Ag3(AsO4)2 (P21/c), at 300 K / r2SCAN meta-GGA / κ_lat 1.6 W/(m K) / isotope-pure lattice thermal conductivity (LTC) 1.6 W/(m K) / phonon thermal conductivity for a grain size of 100 nm 1.3 W/(m K) / lattice component of thermal diffusivity 0.68 mm²/s / constant-volume heat capacity 2.37 MJ/(m³ K) / heat-capacity-weighted anharmonic linewidth (% of frequency) 4.1
BaCaAs2 (#187), at 600 K / r2SCAN+rVV10 / phonon frequency below which 50% of the heat is carried 53 cm-1 / phonon frequency below which 90% of the heat is carried 93 cm-1
HoPS (#62) / r2SCAN meta-GGA / single-axis rms displacement u_rms (Ho, 298 K) 0.072 Å / single-axis rms displacement u_rms (P, 298 K) 0.081 Å / single-axis rms displacement u_rms (S, 298 K) 0.073 Å
KVO(PO4) (potassium vanadyl phosphate) (#19) / r2SCAN+U and HSE06 / vibrational frequency with the highest IR intensity 1044 cm-1 / intensity of the strongest IR band 877 km/mol / total integrated IR intensity 4821 km/mol / largest ωLO among the polar modes 1172 cm-1